DFT results

Formula	Symmetry	System	Method	Remark	Result
manganese cobalt oxide (MnCo₃O₄)	C2/m	-	DFT (PBEsol)	-	density of states within about 0.4 eV of the Fermi level 0.741 states/eV per atom; spin polarisation near the Fermi level -47.55 %; largest spin moment on one atom 3.009 μB
Li-Ag-Sn compound Li₂AgSn	Fm3̄m	Pb-for-Sn substitution, 1 in every 8 substituted	DFT (PBEsol)	-	density of states within about 0.4 eV of the Fermi level 0.276 states/eV per atom
tungsten arsenide (WAs)	P6₃mc	-	DFT-LDA	-	density of states within about 0.4 eV of the Fermi level 0.949 states/eV per atom
ZrMoSe₂Te₂	Pm	-	rev-vdW-DF2	-	density of states within about 0.4 eV of the Fermi level 0.511 states/eV per atom
Fe-Co-Ni compound Fe₂Co₂Ni	Imm2	-	DFT (PBE)	-	density of states within about 0.4 eV of the Fermi level 1.073 states/eV per atom; spin polarisation near the Fermi level -54.37 %; largest spin moment on one atom 2.632 μB
CaMn₂PAs	P3m1	Sr-for-Ca substitution, 1 in every 6 substituted	r2SCAN meta-GGA	doubtful: it relaxed to a cell whose proportions differ from the given one's by over 8%	density of states within about 0.4 eV of the Fermi level 0.310 states/eV per atom; spin polarisation near the Fermi level -21.88 %; net spin moment of the cell 58.5 μB; largest spin moment on one atom 4.247 μB
Na₅NiSO₂	P4/mmm	-	r2SCAN+rVV10	doubtful	density of states within about 0.4 eV of the Fermi level 0.312 states/eV per atom; spin polarisation near the Fermi level -99.97 %
Ag-Cu compound AgCu₂	P3̄m1	-	DFT (PBEsol)	doubtful	density of states within about 0.4 eV of the Fermi level 0.294 states/eV per atom